Simulation summary

When He migration by the interstitial mechanism in Ta in P42/mnm (in the slowest direction, nearly isotropic) is calculated with RPBE + harmonic transition-state theory on rescaled r²SCAN geometries and vibrations (remark: not checked against measurements), the log10 of the diffusivity in m²/s (100 °C) is -12.9, the log10 of the diffusivity in m²/s (400 °C) is -9.9, the log10 of the diffusivity in m²/s (800 °C) is -8.7, the activation energy of diffusion (Arrhenius slope at 400 °C) is 0.45 eV and the log10 of the diffusion prefactor D0 in m²/s (400 °C) is -6.5.